DFT results

TiMnRuAl (space group F-43m), spins parallel by mBEEF => computed electronic band gap 0.0 eV
C7H3ClN2O2 (space group #2) by SG4 => computed electronic band gap 2.7 eV
ordered Zn0.5Hg0.5Se (space group #11) by HSE06 => computed electronic band gap 1.2 eV
AgAuNiSn (space group P3m1) by HSE06 => computed electronic band gap 0.0 eV
Li3 O4 U1 (space group #139) by PBEsol => computed electronic band gap 0.2 eV
S9 Sb2 Si3 (space group #176), (0001) plane strained biaxially by +2% by HSE06+D3(BJ) => computed electronic band gap 2.9 eV
CoAg (space group P3m1) by PBEsol+DMFT => computed electronic band gap 0.0 eV
Ag2 Hg1 Se3 Si1 Te1 (space group #8) by rMS-RPBEl => computed electronic band gap 0.2 eV
Ag2 Ge1 Hg1 S2 Te2 (space group #40) by HSE06 => computed electronic band gap 0.3 eV
As1 Cs1 S3 (space group #71) by HSE06 => computed electronic band gap 2.7 eV
Br3 In1 K1 (space group #146), same cell size and shape as KInCl3 by r2SCAN0 => computed electronic band gap 2.5 eV
Pb3Sn2Se2Te3 (space group C2/m) by rVV10 => computed electronic band gap 0.0 eV
ScHfNO2 (space group I212121) by PBE0 => computed electronic band gap 4.3 eV
Co8 In1 Zr3 (space group #156), spin polarisation off by HSE06 => computed electronic band gap 0.0 eV
ScSbS (space group P4/nmm) by HSE06 (remark: doubtful) => computed electronic band gap 0.3 eV
C4 N5 Se3 (space group #2), (001) plane strained biaxially by +1% by r2SCAN+D3(BJ) => computed electronic band gap 0.0 eV